Simulation summary

BaCr2O5 (space group Pmmn) was studied in r2SCAN meta-GGA (remark: without LO-TO splitting), where its top optical phonon equals 897 cm-1.
PbZnSe2 (space group P4/mmm) was studied in DFT (PBEsol) (remark: without LO-TO splitting), where its top optical phonon equals 162 cm-1.
Ga4Al3P3As4 (space group Imm2) was studied in SevenNet-0 (machine-learned potential) (remark: without LO-TO splitting), where its top optical phonon equals 384 cm-1.
Within DFT (PBEsol), TiW5Al2 (space group P-4m2) (remark: without LO-TO splitting) is found to have a top optical phonon of 353 cm-1.
Within PET-OMat-S (machine-learned potential), Ag2PbSiO4 (space group P-6m2) (remark: without LO-TO splitting) is found to have a top optical phonon of 1057 cm-1.
HfTi2B4 (space group Immm) was studied in HSE06 hybrid DFT (remark: without LO-TO splitting), where its top optical phonon equals 808 cm-1.
Within r2SCAN meta-GGA, FeMnPtAu5 (space group Pmm2) (remark: without LO-TO splitting) is found to have a top optical phonon of 194 cm-1.
BaIrPbO6 (space group P312) was studied in SevenNet-l3i5 (machine-learned potential) (remark: without LO-TO splitting), where its top optical phonon equals 647 cm-1.